Computed values

crystal  space group  system  functional  result
cubic Ti$_{6}$Sn$_{2}$O (111)  Fm$\bar{3}$m  9.5 Å slab  PBEsol+DMFT  largest lasting moment of a d shell in the paramagnet 0.560 μB; largest instantaneous moment of a d shell 1.730 μB; mass enhancement of the quasiparticles 1.486
rhombohedral Mn$_{4}$CoTe$_{6}$  R$\bar{3}$  -  PBEsol+DMFT  largest lasting moment of a d shell in the paramagnet 3.276 μB; largest instantaneous moment of a d shell 3.475 μB